Sn₂NiLa (Cmcm), (001) plane strained biaxially by -0.8% / PET-OMat-S (machine-learned potential) / energy difference ΔE with respect to the unstrained lattice 1.256 meV atom⁻¹ / average in-plane stress (tensile positive) -1.061 GPa
okayamalite (Ca₂B₂SiO₇), [100] axis strained uniaxially by -1% / PET-OMAD-S (machine-learned potential) / energy difference ΔE with respect to the unstrained lattice 0.777 meV atom⁻¹ / uniaxial stress (tension positive) -2.478 GPa
Al₅TaTi₄ (P4/mmm), (001) plane strained biaxially by +1.6% / EAM (force field) / energy difference ΔE with respect to the unstrained lattice 2.876 meV atom⁻¹ / average in-plane stress (tensile positive) 1.579 GPa
rock-salt thallium(I) chloride (Fm3̄m), (110) plane strained biaxially by +2% / PBEsol / energy difference ΔE with respect to the unstrained lattice 2.218 meV atom⁻¹ / average in-plane stress (tensile positive) 0.589 GPa
Sn₄SiGe₃ (R3m), [0001] axis strained uniaxially by -0.75% / GFN1-xTB (tight binding) / energy difference ΔE with respect to the unstrained lattice 0.473 meV atom⁻¹ / uniaxial stress (tension positive) -0.548 GPa
antifluorite dimagnesium carbide, [111] axis strained uniaxially by -1% / r²SCAN / energy difference ΔE with respect to the unstrained lattice 0.676 meV atom⁻¹ / uniaxial stress (tension positive) -1.642 GPa
Ta₂ScLuO₈ (P2), +1.5% biaxial strain parallel to (100), zero out-of-plane strain / MACE-MPA-0 (machine-learned potential) / energy difference ΔE with respect to the unstrained lattice 5.920 meV atom⁻¹ / average in-plane stress (tensile positive) 5.047 GPa
IrMn7 (Fm-3m), +1% uniaxial strain along [001] / MACE-MPA-0 (machine-learned potential) / energy difference ΔE with respect to the unstrained lattice 0.488 meV atom⁻¹ / uniaxial stress (tension positive) 1.373 GPa
CuAuK₂Se₂ (C2/m), (010) plane strained biaxially by +1.5% / MACE-MPA-0 (machine-learned potential) / energy difference ΔE with respect to the unstrained lattice 2.067 meV atom⁻¹ / average in-plane stress (tensile positive) 0.655 GPa
MgPd5Al4 (P4/mmm), -2% biaxial strain in the (100) plane / PET-OMAD-S (machine-learned potential) / energy difference ΔE with respect to the unstrained lattice 3.651 meV atom⁻¹ / average in-plane stress (tensile positive) -2.024 GPa
6H-ZnS (P63mc), -1% biaxial strain in the (10-10) plane / PBEsol / energy difference ΔE with respect to the unstrained lattice 1.965 meV atom⁻¹ / average in-plane stress (tensile positive) -1.409 GPa
RuTiZrPb₃O₉ (Amm2), (100) plane strained biaxially by +1.2% / MACE-MPA-0 (machine-learned potential) / energy difference ΔE with respect to the unstrained lattice 1.825 meV atom⁻¹ / average in-plane stress (tensile positive) 1.718 GPa
Cd6S2Se3Te (Cm), +1.6% biaxial strain in the (001) plane / Stillinger-Weber (force field) / energy difference ΔE with respect to the unstrained lattice 4.355 meV atom⁻¹ / average in-plane stress (tensile positive) 1.548 GPa
Fe₂Ni₅Mn (I4/mmm), -3% biaxial strain parallel to (001), zero out-of-plane strain / MEAM (force field) / energy difference ΔE with respect to the unstrained lattice 28.57 meV atom⁻¹ / average in-plane stress (tensile positive) -14.44 GPa
γ-Nb4N3 (I4/mmm), +0.75% uniaxial strain along [110] / PET-OMat-S (machine-learned potential) / energy difference ΔE with respect to the unstrained lattice 0.643 meV atom⁻¹ / uniaxial stress (tension positive) 2.183 GPa
Al6GaP4As3 (R3m), +1.6% biaxial strain in the (0001) plane / GFN1-xTB (tight binding) / energy difference ΔE with respect to the unstrained lattice 4.774 meV atom⁻¹ / average in-plane stress (tensile positive) 2.142 GPa